Within r2SCAN meta-GGA, K₂Mn₅Sb₄ (P4̄m2, #115) is found to have a max. atomic moment of 4.38 μ_B, a net magnetization of 0.19 T and an energetic preference for ferromagnetism over the lowest-lying alternative ordering of -274 meV per magnetic atom.
Li3Nb6O11 (P-3m1) was studied in r2SCAN meta-GGA, where its max. atomic moment equals 0.17 μ_B, its net magnetization equals 0.15 T, its abs((N_↑ − N_↓)/(N_↑ + N_↓)) at EF equals 95 % and its energetic preference for ferromagnetism over the lowest-lying alternative ordering equals 0.1 meV per magnetic atom.
Within r2SCAN+U, CoWO4·H2O (P-1) is found to have a crystallographic density Dx of 5.06 g/cm³ and an E_compound − E_competing phases of 40 meV/atom.
Y₆NiZnSn (Immm, #71) was studied in r2SCAN meta-GGA, where its calculated bandgap energy equals 0.0 eV.
Experimentally, U3O7 (β, tetragonal) has a formation enthalpy of -819.1 kcal/mol (298 K). Within r2SCAN meta-GGA, U3O7 (Immm) is found to have a formation enthalpy of -3.4 eV atom⁻¹.
Eu2Os2I (P63/mmc) was studied in r2SCAN+rVV10, where its average volume per atom equals 27 Å^3/atom.
Pb₂NiO₄ (P1̄, #2) was studied in r2SCAN+U, where its magnetization M equals 0.0 μB/atom.
CsTiO₂ (I4̄, #82) (transition: Curie) was studied in r2SCAN+U fit to orders, Monte Carlo, where its Curie temperature from energy mapping equals 86 K.